Relaxed structures from a DFT study of these cases:
- the reaction Hf(OiPr)* + Cl* + iPrOH(g) → Hf(OiPr)2* + HCl(g) at a top Hf atom (originally bonded to 4 O and 3 Cl) on chlorinated monoclinic HfO2(-111), with 9.2 Cl per nm²
- the reaction Hf(OiPr)2* + 2 Cl* → Hf vacancy + HfCl2(OiPr)2(g) at a top Hf atom (originally bonded to 4 O and 3 Cl) on chlorinated monoclinic HfO2(-111), with 9.2 Cl per nm²
- the reaction Hf* + 4 Cl* → Hf vacancy + HfCl4(g) at a top Hf atom (originally bonded to 4 O and 3 Cl) on chlorinated monoclinic HfO2(-111), with 9.2 Cl per nm²
- the reaction Hf* + 4 Cl* + 2 iPrOH(g) → Hf vacancy + HfCl2(OiPr)2(g) + 2 HCl(g) at a top Hf atom (originally bonded to 4 O and 3 Cl) on chlorinated monoclinic HfO2(-111), with 9.2 Cl per nm²
- a top Hf atom (originally bonded to 4 O and 3 Cl) carrying 1 OiPr (the surface has 1 Cl fewer) on chlorinated monoclinic HfO2(-111), with 9.2 Cl per nm²
- a top Hf atom (originally bonded to 4 O and 3 Cl) carrying 2 OiPr (the surface has 2 Cl fewer) on chlorinated monoclinic HfO2(-111), with 9.2 Cl per nm²

They can include metastable forms and reference structures, such as a clean host or a free molecule. Learned potentials proposed many of the starting structures, and made any amorphous part.

A slab (C6Cl22H14Hf36O62), relaxed in r2SCAN+rVV10 with the first 42 atoms held:
140
Lattice="11.8704 0 0 -4.9449 11.0328 0 0 0 30" pbc="T T F"
Cl 4.511 2.11 6
Cl -1.092 5.788 6.001
Cl 5.171 9.465 6
Cl -0.351 2.509 6.469
Cl 5.913 6.187 6.468
Cl 0.31 9.863 6.469
Cl 7.944 3.608 6.684
Cl 2.34 7.286 6.684
Cl -3.265 10.963 6.684
Cl 7.888 0.628 6.99
Cl 2.283 4.305 6.99
Cl -3.322 7.982 6.99
O 10.39 0.469 8.192
Hf 9.594 2.335 8.177
O 4.785 4.146 8.191
Hf 3.989 6.012 8.177
O -0.821 7.824 8.192
Hf -1.616 9.69 8.177
Hf 3.752 2.41 8.281
Hf -1.853 6.087 8.281
Hf 4.413 9.765 8.281
O 4.139 0.48 8.472
O -1.466 4.158 8.473
O 4.799 7.835 8.473
Hf 6.124 0.074 8.667
Hf 0.519 3.752 8.666
Hf 6.784 7.429 8.666
O 1.78 2.051 8.759
O 8.045 5.729 8.76
O 2.44 9.406 8.759
Hf 0.452 0.42 8.874
Hf 6.717 4.098 8.874
Hf 1.112 7.775 8.874
O 5.896 2.092 9.122
O 0.29 5.77 9.121
O 6.556 9.447 9.121
O -0.585 2.196 9.509
O 5.681 5.873 9.509
O 0.076 9.551 9.509
O 8.383 2.891 9.671
O 2.777 6.569 9.671
O -2.828 10.246 9.671
O 3.756 2.928 10.386
O -1.87 6.604 10.382
O 4.447 10.273 10.407
O 6.631 0.198 10.74
O 1.014 3.848 10.74
O 7.271 7.545 10.755
O 0.251 0.302 11.007
O 6.494 3.964 10.967
O 0.873 7.644 10.996
Hf 5.448 2.02 11.253
Hf -0.186 5.702 11.277
Hf 6.109 9.375 11.298
O 4.193 0.414 11.449
O -1.415 4.074 11.47
O 4.86 7.755 11.476
Hf -0.256 2.316 11.642
Hf 5.957 5.969 11.55
Hf 0.388 9.665 11.625
Hf 8.533 3.447 11.673
Hf 2.898 7.164 11.721
Hf -2.676 10.846 11.69
O 9.687 1.674 11.834
O 4.05 5.372 11.791
O -1.554 9.057 11.827
Hf 8.412 0.069 11.975
Hf 2.822 3.765 11.995
Hf -2.777 7.442 11.983
O 7.949 5.505 12.318
O 2.434 9.2 12.253
O 1.78 1.862 12.371
O 7.261 1.929 12.495
O 1.569 5.567 12.47
O -3.971 9.282 12.542
O 4.525 2.844 12.835
O -1.174 6.492 12.881
O 5.163 10.141 12.945
O 0.481 10.158 13.607
O -0.146 2.775 13.678
O 8.937 3.585 13.769
O 3.041 7.251 13.762
O -2.357 10.978 13.785
Cl 5.67 6.464 14.086
O -3.255 7.328 14.138
O 3.071 11.011 14.091
O 2.717 3.961 14.205
Hf 7.873 5.308 14.372
Hf 2.172 9.027 14.385
Hf 1.452 1.643 14.479
O 6.555 3.789 14.522
O 0.199 0.062 14.643
Hf 7.659 1.982 14.634
Hf 1.83 5.785 14.581
O 0.751 7.571 14.645
Hf -3.445 9.365 14.633
Hf 4.613 3.164 14.89
O 9.721 1.539 15.031
O 0.02 5.102 15.011
Hf -1.16 6.949 15.034
O -1.505 8.959 14.956
Hf 5.099 10.628 14.955
O 5.751 1.425 15.089
Hf -0.67 10.915 15.121
Hf -1.355 3.535 15.177
O 3.293 1.707 15.346
O 9.471 5.305 15.516
O 3.796 9.1 15.619
Cl 6.644 8.608 16.103
Cl 1.061 9.922 16.64
Cl 0.436 2.564 16.676
Cl 8.318 3.038 16.873
Cl 2.543 6.464 16.904
Cl -2.639 10.582 16.869
Cl 4.756 4.122 17.064
Cl -1.011 7.144 17.436
Hf 3.855 8.6 17.666
Cl 4.888 10.893 17.651
H 7.186 5.924 17.786
O 5.181 7.523 18.439
H 7.864 7.354 18.598
C 7.296 6.434 18.746
O 2.614 8.873 19.044
H 0.598 9.08 19.212
C 5.934 6.727 19.346
H 7.869 5.778 19.403
H 5.381 5.789 19.469
C 1.468 8.993 19.874
H 6.661 0.095 20.064
H 1.264 6.858 20.057
H 6.562 8.393 20.555
C 6.022 7.451 20.676
C 1.331 7.733 20.705
C 1.607 10.253 20.706
H 5.024 7.666 21.06
H 0.424 7.779 21.311
H 0.724 10.39 21.333
H 6.552 6.839 21.408
H 2.19 7.619 21.371
H 2.485 10.184 21.352

A molecule (C6Cl2H14HfO2), relaxed in r2SCAN+rVV10:
25
C6Cl2H14HfO2
Hf -1.217 -1.645 -0.623
Cl -0.611 -3.629 -1.724
Cl -3.541 -1.471 -0.326
O -0.387 -1.608 1.065
C 0.379 -1.372 2.233
C 1.849 -1.569 1.914
C 0.076 0.018 2.759
H 0.063 -2.118 2.971
H 2.455 -1.452 2.814
H 2.176 -0.829 1.18
H 2.023 -2.565 1.506
H 0.389 0.77 2.032
H 0.61 0.199 3.693
H -0.993 0.134 2.944
O -0.633 -0.183 -1.65
C -0.145 1.016 -2.224
C 0.632 1.797 -1.181
C -1.312 1.802 -2.792
H 0.529 0.724 -3.039
H 1.443 1.192 -0.773
H -0.03 2.092 -0.364
H 1.062 2.699 -1.619
H -1.996 2.09 -1.991
H -1.863 1.201 -3.516
H -0.958 2.706 -3.288
